First-principles data

[r2SCAN+rVV10] Li2MgSe2 in P42/nmc: magnetic moment = 0.00 Bohr magnetons per atom
[LDA] NaMg2Bi2 in C2/m: cell volume per atom = 27.8 Å3/atom